α-cristobalite SiO₂(101) slab bearing 4.9 single silanols (≡Si-OH) per square nanometer of surface, band of the skeletal bend at C bonded to O and Ru (mixed with the symmetric Ru-C stretch of C bonded to O and Ru; skeletal bend at Ru bonded to six C and O; the 2nd highest in wavenumber of 3 such; one mode per cell) at the reacting site after the step Ru(chd)(CO)3 → Ru(chd)(CO)2* + CO (chd = 1,3-cyclohexadiene), A_cell = 1.6 nm² by r2SCAN+rVV10 (remark: such values missed their lab check in r2SCAN+rVV10; the product may have lower forms) => vibrational frequency in the harmonic approximation 491 1/cm, harmonic frequency with H replaced by D 482 1/cm
C-type Y₂O₃, complex of an O interstitial and an O interstitial, charge -2, C1 symmetry, local vibrational mode: the 4th highest of 4, mostly of atoms other than the defect's O and O by r²SCAN (remark: its lab check passed, but had no case like this; may lie within the host's longitudinal optical band) => vibrational frequency in the harmonic approximation 628 1/cm, harmonic frequency with ¹⁸O replacing ¹⁶O at both O sites of the defect 626 1/cm
ZnO, complex of O-site S and a Zn monovacancy, charge 0, Cs symmetry, local vibrational mode: the 3rd highest of 4 found about its light atoms, in a phonon gap by RPBE at r2SCAN's lattice (remark: its lab check passed, but had no case like this) => vibrational frequency in the harmonic approximation 355 1/cm
otherwise H-covered Si(110), band of the Ge-Si stretch of SiH bonded to two Cl and Ge (one mode per cell) at the reacting site after the step SiH2Cl2(g) → SiHCl2* + H* (at two bonded surface atoms (bare Ge and bare Ge)), 1.3 nm² cell by rev-vdW-DF2 (remark: the product may have lower forms) => vibrational frequency in the harmonic approximation 316 1/cm
amorphous InGaZnO4 with 6.9 OH per nm², band of the bend of OH bonded to two Zn (mixed with the bend of OH bonded to Ga; the higher in wavenumber of 2 such; one mode per cell) at the reacting site after the step O-H* + AlMe3 → O-AlMe2* + CH4, 1.2 nm² cell by GGA-PBEsol (remark: such values missed their lab check in r2SCAN+rVV10; one small patch, and a learned potential made the glass; the product may have lower forms) => vibrational frequency in the harmonic approximation 884 1/cm
β-Si₃N₄, complex of Si-site Al and a N monovacancy, charge -1, Cs symmetry, local vibrational mode: the 2nd highest of 2, mostly of atoms other than the defect's Al, in a phonon gap by RPBE at r2SCAN's lattice (remark: its lab check passed, but had no case like this) => vibrational frequency in the harmonic approximation 823 1/cm
zinc-blende ZnSe (F-43m), Al on Zn's site next to Li on Zn's site, charge 0, Cs symmetry, local vibrational mode: the 4th highest of 6, shared by the defect's Al and Li by r²SCAN => vibrational frequency in the harmonic approximation 358 1/cm
clean Mo(110) surface, band of the Mo-O stretch of O bonded to Mo (one mode per cell) at the reacting site after the step MoOCl4 → MoOCl3* + Cl*, A_cell = 1.1 nm² by GGA-PBEsol (remark: such values missed their lab check in r2SCAN+rVV10; the product may have lower forms) => vibrational frequency in the harmonic approximation 929 1/cm